We ran Boltzmann equation in r2SCAN on Ag2SnTe2Se [Cmc21] (temperature: 100) and found that its Tr(κL)/3 at 100 K from DFT (r2SCAN) and the Boltzmann transport equation is 2.26 W/mK, its r2SCAN BTE phonon thermal conductivity κph in the direction of poorest heat conduction at 100 K is 2.12 W/mK, its ratio of maximum to minimum directional lattice thermal conductivity at 100 K from the Boltzmann transport equation with the r2SCAN functional is 1.19, its mean relative spectral width of the phonon modes at 100 K from Boltzmann transport theory at the r²SCAN level is 2.07 % and its fraction of the phonon thermal conductivity carried by interband tunneling at 100 K (r2SCAN BTE) is 2.19 %.

We ran r2SCAN on the (110) surface of MoNi8 [I4/mmm] and found that its work function Φ is 4.81 eV.